r2SCAN meta-GGA run on Al3Ru2 (I4/mmm), free-standing (101) slab, 0.66 nm thick,, 11 atomic layers, both faces Al-terminated and cut 0.58 Å above the next Al layer (remark: this method missed its lab check on elements' work functions) finished: work function Φ = 3.93 eV
RPBE on rescaled r2SCAN geometries run on zirconium trialuminide (Al3Zr) (I4/mmm), freestanding nanowire (growth direction [100], diameter 0.47 nm), D023 structure, 4 atoms per repeat, as Al3Zr (remark: this method missed its lab check on elements' work functions) finished: work function Φ = 3.68 eV